Crystal  Method  Remark  Standard deviation of the effective correlation energy (U) among sites [eV]
O_i in a melt-quenched a-InGaZnO₄ model, dT/dt = -270 K/ps during the quench  HSE06 (relaxed in HSE06)  a learned potential made the glass; not checked against measurements, and a related check on crystals missed  0.40